Simulation summary

COOH adsorbed on Ir(211) precovered with 1.6 acac per nm², 1.82 nm² cell, acac: acetylacetonate / rev-vdW-DF2 (remark: this method missed its lab check on clean surfaces; the layer has a lower arrangement that the search missed; the search may have missed a lower arrangement of the layer) / formation energy referenced to gas-phase H₂O, CH₄ and H₂: 0.51 eV